formula; symmetry; system; method; result
FO2RbSe; P21/m, No. 11; (001) biaxial strain, ε = +1.6%; DFT-HSE06; "largest F–ligand distance in the first coordination shell 1.862 Å; relative change in the (001) interplanar spacing -0.835 %"
Ag5F2O4P; Amm2, No. 38; uniaxially strained by +1.5% along [100]; DFT-HSE06; "largest F–ligand distance in the first coordination shell 2.640 Å; mean ε_trans -0.694 %"
Ag2F5In; Cmcm, No. 63; (010) biaxial strain, ε = +1%; DFT-r2SCAN; largest F–ligand distance in the first coordination shell 2.429 Å
F14In2SbSc3; Imm2, No. 44; under 10 GPa pressure; DFT-r2SCAN; "largest F–ligand distance in the first coordination shell 2.490 Å; volume change -10.02 %"
F2O2Pd; P-1, No. 2; -; HSE06+D3; largest F–ligand distance in the first coordination shell 2.115 Å
V2OF5; C2; -2.4% biaxial strain in the (001) plane; DFT-r2SCAN; "largest F–ligand distance in the first coordination shell 1.964 Å; relative change in the (001) interplanar spacing 1.197 %"
fluorine; Fmmm, No. 69; under 2 GPa pressure; HSE06+D3; "largest F–ligand distance in the first coordination shell 1.388 Å; volume change -17.38 %"
ZnGaF5; Immm; -1.5% uniaxial strain along [100]; DFT-HSE06; "largest F–ligand distance in the first coordination shell 1.907 Å; mean ε_trans 0.348 %"
PdO2F5; P1; +2.4% uniaxial strain along [001]; r²SCAN+D3(BJ); "largest F–ligand distance in the first coordination shell 2.116 Å; mean ε_trans -0.865 %"
C10H4F3NO2S; P21/c; at 4 GPa; r²SCAN+D3(BJ); "largest F–ligand distance in the first coordination shell 1.352 Å; volume change -15.71 %"
AsOF; Cc; +3% biaxial strain in the (100) plane; HSE06+D3; largest F–ligand distance in the first coordination shell 1.778 Å
C6H6BFO2; P21/c, No. 14; (010) biaxial strain, ε = +2%; HSE06+D3; "largest F–ligand distance in the first coordination shell 1.356 Å; relative change in the (010) interplanar spacing -0.672 %"
tribromofluoromethane; Pnma, No. 62; under 1.5 GPa pressure; r²SCAN+D3(BJ); "largest F–ligand distance in the first coordination shell 1.339 Å; volume change -10.94 %"
CuF4Ge; C2/c, No. 15; under 3 GPa pressure; DFT-r2SCAN; "largest F–ligand distance in the first coordination shell 2.253 Å; volume change -6.892 %"